We ran DFT-PBEsol on AlNi (space group #166) (+4.5% equibiaxial strain in (0001), other strain components zero) and found that its nearest-neighbor distance averaged over all atoms is 2.526 Å, its shortest center-to-vertex distance in the Al coordination polyhedron is 2.526 Å and its maximum distance from Al to its first-shell neighbors is 2.823 Å.
When GaInPSb (space group #25) (+2% equibiaxial strain in (001), other strain components zero) is calculated with DFT-PBE, the nearest-neighbor distance averaged over all atoms is 2.596 Å, the shortest center-to-vertex distance in the Ga coordination polyhedron is 2.524 Å and the maximum distance from Ga to its first-shell neighbors is 2.692 Å.
We ran DFT (LDA) on YLaN2 (space group #123) (with the lattice vectors of YLuN2) and found that its nearest-neighbor distance averaged over all atoms is 2.368 Å and its average La-site bond length (6 nearest neighbors) is 2.369 Å.
We ran DFT-PBEsol on Ge2N2O (space group Cmc21) (remark: doubtful) and found that its nearest-neighbor distance averaged over all atoms is 1.804 Å.